Task: estimate the PBEsol result for tetragonal Pb<sub>4</sub>CaSe<sub>5</sub> [I4/m, tetragonal] (remark: doubtful).
Answer: static dielectric constant 68.8

Task: estimate the PBEsol result for MoO3 [P63] (-2.4% biaxial strain in the (10-10) plane).
Answer: static dielectric constant 21.9
Experiment gives unstrained MoO3 (Pnma) a static permittivity of 18 (298 K, at 1-40 kHz).